Calculated properties

NiAs-type vanadium monotelluride | r2SCAN+rVV10 | maximum local moment m_max 2.51 μ_B | magnetisation μ0M 0.00 T | energetic preference for ferromagnetism over the lowest-lying alternative ordering -164 meV per magnetic atom
C2/c Lu2SiO5(20-1) on I-42d CuGaS2(110) | r2SCAN+rVV10 | W_sep 0.874 J m⁻² | closest atomic contact across the interface 1.84 Å | interfacial dipole -1.27 eV
In0.3125Ga0.6875As0.75Sb0.25/AlAs1−xSbx (x = 0.5) heterostructure, pseudomorphic on InP(001) | HSE06 + spin-orbit coupling | band offset CBM(second layer) − CBM(first layer) 0.748 eV | band offset VBM(first layer) − VBM(second layer) 0.324 eV | theoretical band gap Eg of the first layer 0.495 eV | theoretical band gap Eg of the second layer 1.57 eV
P42/mnm ZnF2(100) on P63/mmc GaS(0001) | r2SCAN+rVV10 with HSE06 band edges | band offset VBM(film) − VBM(substrate) -3.83 eV | band offset CBM(film) − CBM(substrate) 0.0425 eV
C2/m Hf2Te(001) on P21/c Pd7Se2(001) | r2SCAN+rVV10 | W_sep 2.01 J m⁻² | closest atomic contact across the interface 2.55 Å | contact potential difference (CPD) -1.45 eV
film of MgO(100) on LaP(100) | r2SCAN+rVV10 | W_sep 0.588 J m⁻² | closest atomic contact across the interface 2.83 Å | interfacial dipole -0.684 eV
InxGa1−xAs (x = 0.5)/In0.25Al0.75As0.8125Sb0.1875 heterostructure, pseudomorphic on InP(001) | HSE06 + spin-orbit coupling | band offset CBM(second layer) − CBM(first layer) 0.832 eV | band offset VBM(first layer) − VBM(second layer) 0.168 eV | theoretical band gap Eg of the first layer 0.652 eV | theoretical band gap Eg of the second layer 1.65 eV
Y3Pa4C10 [C2/m] | r2SCAN | rigidity modulus 70 GPa | modulus of elasticity in tension 183 GPa
film of NbC(100) on BeTe(100), coincidence cell 2 | r2SCAN+rVV10 with HSE06 band edges (remark: this method failed a lab check: a barrier's change between two metals on one substrate) | n-type barrier height 1.83 eV | p-type barrier height 0.557 eV
CuAl2SiBS7 [P3_1] | r2SCAN | ρ_calc 2.50 g/cm³ | formation energy with respect to competing phases 134 meV/atom | cohesion energy 4.30 eV atom⁻¹
P212121 ZnO2H2(010) on P63/mmc WS2(0001) | r2SCAN+rVV10 | W_sep 0.340 J m⁻² | closest atomic contact across the interface 2.60 Å | interfacial dipole 0.645 eV
MgAl2O4(001) (spinel type)–TiAl(101) interface | r2SCAN+rVV10 | vertical distance across the interface 2.09 Å
Mg2Zn2InNS4 [P3m1] | r2SCAN | net magnetic moment μ 0.00 μB/atom
P63mc BeO(10-10) on P212121 BaSiO3(001) | r2SCAN+rVV10 with HSE06 band edges | band offset VBM(film) − VBM(substrate) -0.286 eV | band offset CBM(film) − CBM(substrate) 2.85 eV
NaCl(100)/SrSnO3(010) stack | r2SCAN+rVV10 with HSE06 band edges | band offset VBM(film) − VBM(substrate) -0.661 eV | band offset CBM(film) − CBM(substrate) 2.45 eV
W on ZnTe(110) | r2SCAN | interface energy E_int 2.29 J m⁻²